Calculated properties

rhombohedral IrCo₂Pt(11-20) slab [No. 166], 4.0 Å thin film | PBEsol+DMFT | largest lasting moment of a d shell in the paramagnet: 1.472 μB | largest instantaneous moment of a d shell: 1.871 μB | mass enhancement of the quasiparticles: 3.148
orthorhombic ScZr₂As [No. 63], Sb-on-As substitution (Sb(As)), 1 of 6 replaced | MS1 (remark: doubtful: it includes the strain energy of another functional's geometry) | substitution energy: 1.03 eV
trigonal CaInAlF₆ [No. 149], neutral H at an interstitial site (Hᵢ), 27-atom host supercell, chemical potentials taken from the elemental phases | HSE | formation energy: 1.75 eV
CuNi2AlTe4 [I-4] | LDA | density of states within about 0.4 eV of the Fermi level: 0.760 states/eV per atom
orthorhombic Rb₂Zn₃S₄ [No. 72], neutral Rb monovacancy (V(Rb)), cell size N_atoms = 36 | r²SCAN (remark: doubtful: the result may have an error that comes from the set-up or the analysis) | mean outward shift of the defect site's first shell of neighbours: -0.043 Å
rhombohedral BaRh₂Zn [No. 160], neutral Zn monovacancy (V(Zn)), cell size N_atoms = 32 | r²SCAN | density of states within about 0.4 eV of the Fermi level: 0.886 states/eV per atom
tetragonal Ir₅Pt(110) slab [No. 123], 3.8 Å thin film | PET-OMAD-S (machine-learned potential) | surface energy: 2.85 J/m²
monoclinic InSeF [No. 12] | PBEsol+D3(BJ) | mean electron effective mass: 0.24 electron masses